Calculated properties

Formula & System & Method & Remark & Result \\
\hline
amorphous InGaZnO$_4$ with a low mass density of 5.53 g cm⁻³ & O atom (bonded to 3 In and 1 Ga at 1.96 to 2.23 Å), sample 8, generated by quenching, no defect introduced & LAK on r2SCAN geometries & such values missed their lab check; a learned potential made the glass & ¹⁷O quadrupole coupling constant (C_Q) -1.83 MHz \\
a-InGaZnO (In:Ga:Zn = 1:1:4) & O atom (bonded to 2 In and 2 Zn; to 2 In, 1 Ga and 1 Zn without the defect; 3.96 Å from the defect) at interstitial H (charge -1; as H on metal; nearest metals Zn at 1.6 Å, Zn at 1.7 Å, Zn at 2.9 Å, Ga at 3.2 Å and In at 3.5 Å) & HSE06 on r2SCAN geometries & such values missed their lab check; a learned potential made the glass; usually not the lowest form at this charge; includes a lasting rearrangement of the glass & ¹⁷O quadrupole coupling constant (C_Q) 3.77 MHz \\
Ga$_2$O$_3$ with an amorphous structure & O atom (bonded to 3 Ga; 3.34 Å from the defect) at interstitial H (charge +1; as a hydroxyl; nearest metals Ga at 2.4 Å, Ga at 2.4 Å, Ga at 2.7 Å, Ga at 2.7 Å and Ga at 2.7 Å) & LAK on r2SCAN geometries & such values missed their lab check; a learned potential made the glass & ¹⁷O quadrupole coupling constant (C_Q) 4.18 MHz \\
a-InGaZnO (In:Ga:Zn = 1:1:2) & O atom (bonded to 2 In and 2 Zn at 2.03 to 2.20 Å), sample 4, generated by quenching, no defect introduced & r2SCAN with semicore states & such values missed their lab check; a learned potential made the glass; the sign means little, as η is near 1 & ¹⁷O quadrupole coupling constant (C_Q) -1.68 MHz \\
amorphous Ga-Zn mixed oxide with a molar Ga-to-Zn ratio of 1:2 & O atom (bonded to 1 Ga and 2 Zn at 1.81 to 1.94 Å) (the lower in coupling of 2 such), sample 1, generated by quenching, no defect introduced & r2SCAN with semicore states & such values missed their lab check; a learned potential made the glass; the sign means little, as η is near 1 & ¹⁷O quadrupole coupling constant (C_Q) 4.23 MHz \\
a-InGaZnO (In:Ga:Zn = 4:2:3) & O atom (neighbours Zn at 2.00 Å (which has 5 O), In at 2.10 Å (5 O), In at 2.23 Å (5 O), In at 2.26 Å (6 O); 2.58 Å from the defect) at an O vacancy holding two H (charge 0; as two H on metals; the missing O was bonded to 3 In; nearest metals In at 2.0 Å, In at 2.2 Å, In at 2.3 Å, Ga at 3.0 Å and Zn at 3.1 Å) & HSE06 on r2SCAN geometries & such values missed their lab check; a learned potential made the glass; the sign means little, as η is near 1 & ¹⁷O quadrupole coupling constant (C_Q) -1.69 MHz; quadrupolar asymmetry 0.80 \\
amorphous In-Zn oxide (In:Zn = 1:5) & O atom (bonded to 4 Zn; 3.90 Å from the defect) at an O vacancy (charge +2; the missing O was bonded to 4 Zn; nearest metals Zn at 1.7 Å, Zn at 2.1 Å, Zn at 2.9 Å, Zn at 2.9 Å and Zn at 3.0 Å) & HSE06 on r2SCAN geometries & such values missed their lab check; a learned potential made the glass & ¹⁷O quadrupole coupling constant (C_Q) 2.01 MHz \\
a-InGaZnO (In:Ga:Zn = 2:2:1) & O atom (bonded to 3 In and 1 Zn at 2.02 to 2.35 Å), sample 6, generated by quenching, no defect introduced & r2SCAN meta-GGA & such values missed their lab check; a learned potential made the glass & ¹⁷O quadrupole coupling constant (C_Q) -1.91 MHz; quadrupolar asymmetry 0.71 \\
a-InGaZnO (In:Ga:Zn = 2:1:1) & O atom (bonded to 1 In and 3 Zn; 3.39 Å from the defect) at interstitial H (charge +1; as a hydroxyl; nearest metals Ga at 2.5 Å, Zn at 2.6 Å, In at 2.7 Å, Zn at 2.8 Å and In at 3.0 Å) & LAK on r2SCAN geometries & such values missed their lab check; a learned potential made the glass; includes a lasting rearrangement of the glass & ¹⁷O quadrupole coupling constant (C_Q) 0.87 MHz \\
amorphous In-Ga-Zn oxide (In:Ga:Zn = 10:1:1) & O atom (bonded to 2 In and 1 Ga; 3.80 Å from the defect) at an O vacancy holding two H (charge +2; as one H on metal and a hydroxyl; the missing O was bonded to 4 In; nearest metals In at 2.1 Å, In at 2.2 Å, In at 2.3 Å, In at 2.3 Å and In at 3.4 Å) & HSE06 on r2SCAN geometries & such values missed their lab check; a learned potential made the glass; the sign means little, as η is near 1 & ¹⁷O quadrupole coupling constant (C_Q) 4.16 MHz \\
amorphous In-Ga oxide (In:Ga = 3:1) & O atom (bonded to 3 In; 3.67 Å from the defect) at interstitial H (charge -1; as a hydroxyl; nearest metals In at 2.5 Å, In at 2.5 Å, In at 2.8 Å, In at 3.0 Å and In at 3.1 Å) & LAK on r2SCAN geometries & such values missed their lab check; a learned potential made the glass; it may ionize in a larger cell; metals trap two of the electrons, and in HSE06 such forms are almost never as stable as charge +1; includes a lasting rearrangement of the glass & ¹⁷O quadrupole coupling constant (C_Q) 4.45 MHz \\
a-InGaZnO (In:Ga:Zn = 1:2:1) & O atom (bonded to 2 In and 1 Ga; 3.67 Å from the defect) at interstitial H (charge -1; as a hydroxyl; nearest metals Ga at 2.4 Å, Zn at 2.5 Å, Zn at 2.5 Å, In at 2.6 Å and Ga at 2.8 Å) & r2SCAN meta-GGA & such values missed their lab check; a learned potential made the glass; metals trap two of the electrons, and in HSE06 such forms are almost never as stable as charge +1 & ¹⁷O quadrupole coupling constant (C_Q) 5.41 MHz; quadrupolar asymmetry 0.26 \\
amorphous In-Ga mixed oxide with a molar In-to-Ga ratio of 1:1 & O atom (bonded to 1 In and 2 Ga; 3.87 Å from the defect) at an O vacancy holding one H (charge +1; as H on metal; the missing O was bonded to 1 In and 2 Ga; nearest metals Ga at 1.8 Å, Ga at 2.2 Å, In at 2.5 Å, Ga at 2.8 Å and In at 3.6 Å) & r2SCAN meta-GGA & such values missed their lab check; a learned potential made the glass & ¹⁷O quadrupole coupling constant (C_Q) 4.15 MHz; quadrupolar asymmetry 0.60 \\
In$_2$O$_3$ with an amorphous structure & O atom (bonded to 3 In; 2.70 Å from the defect) at interstitial H (charge -1; as H on metal; nearest metals In at 1.8 Å, In at 2.2 Å, In at 2.8 Å, In at 3.4 Å and In at 3.5 Å) & r2SCAN meta-GGA & such values missed their lab check; a learned potential made the glass; usually not the lowest form at this charge & ¹⁷O quadrupole coupling constant (C_Q) 3.92 MHz; quadrupolar asymmetry 0.58 \\
a-InGaZnO (In:Ga:Zn = 1:3:2) & O atom (bonded to 1 In, 1 Ga and 2 Zn; 2.67 Å from the defect) at an O vacancy (charge 0; the missing O was bonded to 1 Ga and 3 Zn; nearest metals Zn at 1.4 Å, Ga at 1.6 Å, Zn at 2.0 Å, Zn at 2.0 Å and Ga at 3.1 Å) & LAK on r2SCAN geometries & such values missed their lab check; a learned potential made the glass; the sign means little, as η is near 1 & ¹⁷O quadrupole coupling constant (C_Q) -3.09 MHz \\
a-InGaZnO (In:Ga:Zn = 2:1:2) & O atom (bonded to 3 In and 1 Zn at 1.95 to 2.64 Å), sample 4, generated by quenching, no defect introduced & r2SCAN with semicore states & such values missed their lab check; a learned potential made the glass & ¹⁷O quadrupole coupling constant (C_Q) 2.73 MHz \\